SmTlTe2 (R-3m) was studied in HSE06, where its largest spin moment on one atom equals 5.059 μB.

SrCoSeO6 (P312) was studied in PBEsol, where its density of states within about 0.4 eV of the Fermi level equals 0.401 states/eV per atom, its spin polarisation near the Fermi level equals -71.85 % and its largest spin moment on one atom equals 0.664 μB.